| Formula | Case | Method | Remark | Transition-state destabilization relative to the clean surface, both energies referenced to the gas (positive = less stable) [eV] |
|---|---|---|---|---|
| the reaction CH3OH* → CH3O* + H* on Ru(0001) precovered with 1.9 (EtCp) per nm² | 1.59 nm² cell | r2SCAN+rVV10//rev-vdW-DF2 | the same calculation in rev-vdW-DF2 missed its lab check on clean surfaces' barriers; it binds differently on the clean surface; the clean surface's cell may differ in width | 0.04 |
| reaction Ir(acac)3* → Ir(acac)2* + acac* on Ir(111) precovered with 3.7 NH per nm² | 1.61 nm² cell, acac: acetylacetonate | optB88-vdW//rev-vdW-DF2 | the same calculation in rev-vdW-DF2 missed its lab check on clean surfaces' barriers; the search may have missed a lower arrangement of the layer; the clean surface was searched harder than the layer; it binds differently on the clean surface; the clean surface's value is doubtful | 1.23 |